| formula | space group | theory | net magnetic moment [μB per atom] |
|---|---|---|---|
| Co2P | P-6 | r2SCAN | 0.00 |
| BaTe2O6 | Cmcm | r2SCAN+rVV10 | 0.00 |